Calculated properties

formula	system	theory	remark	result
amorphous SiO2 surface with an OH density of 4.1 nm⁻²	reaction Mo(MeCp)(CO)2(NO) → Mo(MeCp)(CO)(NO)* + CO (Mo(MeCp)(CO)2(NO) = dicarbonyl(methylcyclopentadienyl)(nitrosyl)molybdenum) at a full inhibitor layer of (dimethylamino)trimethylsilane (bound by SiMe3(NMe2) + H* → SiC3H9* + C2H7N; 2.8 per nm²), less one molecule per cell,, 1.45 nm² surface unit cell, gas-phase pressure of 10 Pa	transition-state theory on ωB97M-V//r²SCAN+rVV10	not checked against measurements; an unconfirmed saddle; one patch of a glass that a learned potential made; the slab has a lower form; with estimated vibrations	base-10 logarithm of the unimolecular rate constant from the adsorbed state in s⁻¹ at 250 °C -1.4
amorphous HfO2 with 6.7 OH per nm²	reaction O-H* + Hf(NMe2)4 → O-Hf(NMe2)3* + HNMe2 (Hf(NMe2)4 = tetrakis(dimethylamido)hafnium) at a full inhibitor layer of benzoic acid (bound by PhCOOH + OH* → C7H5O2* + H2O; 5.0 per nm²), 1.19 nm² cell	optB88-vdW//r²SCAN+rVV10	not checked against measurements; from a constrained structure, not a true saddle; one patch of a glass that a learned potential made	ΔE‡ relative to the separated reactants 8.40 eV; reaction barrier from the adsorbed state 9.41 eV; change in transition-state energy due to the inhibitor (inhibited − uninhibited, most favorable site on each) 10.41 eV
bare (100) face of TiN	reaction C4H12NSi* → CH3* + C3H9NSi* at a full inhibitor layer of bis(dimethylamino)dimethylsilane (bound by SiMe2(NMe2)2 → SiC4H12N* + C2H6N*; 1.1 per nm²), 1.78 nm² supercell	transition-state theory on rev-vdW-DF2//r²SCAN+rVV10	r2SCAN+rVV10 missed its lab check on layers' densities and losses; faster ways of decomposing weren't searched; the product can fall back, so it assumes a further step that takes 1 s; the products may lie far above their lowest places; with estimated vibrations	common logarithm of the net per-site reaction rate in s⁻¹ at 150 °C, competition from other reactions ignored -17.5; common logarithm of the net per-site reaction rate in s⁻¹ at 250 °C, competition from other reactions ignored -14.2; common logarithm of the net per-site reaction rate in s⁻¹ at 350 °C, competition from other reactions ignored -12.0; common logarithm of the net per-site reaction rate in s⁻¹ at 450 °C, competition from other reactions ignored -10.4
bare W(110) surface	bis(acetylacetonato)dioxomolybdenum adsorbed on a full inhibitor layer of aniline (bound by aniline → C6H6N* + ½ H2; 2.7 per nm²), less one molecule per cell,, 1.48 nm² supercell	rev-vdW-DF2//r²SCAN+rVV10	not checked against measurements	molecular adsorption energy (negative if bound) -4.32 eV